Simulation summary

Crystal & Space group & Case & Functional & Remark & Result \\
\hline
CaHfO$_3$ & Cmcm & lanthanum at the calcium position (4-fold site), on 1 of 8 sublattice sites & DFT (r2SCAN) & - & substitutional energy 1.08 eV \\
BaNi$_2$Ge (10$\bar{1}$0) & P6$_3$/mmc & thickness t = 10.7 Å & DFT (LDA) & doubtful & density of electronic states g(E) within roughly 0.2 eV on either side of the Fermi level 0.782 states/eV per atom \\